We ran rev-vdW-DF2 on C7H5Br2NO2 (space group P-1) (at 1.5 GPa) and found that its calculated E_gap is 2.7 eV. When Cr3Ru4Zn (space group R-3m) is calculated with PBEsol+DMFT, the maximum dynamically screened moment of a d shell in the paramagnetic state is 1.194 μ_B, the maximum instantaneous local moment of a d shell is 2.327 μ_B and the m*/m_band is 1.887.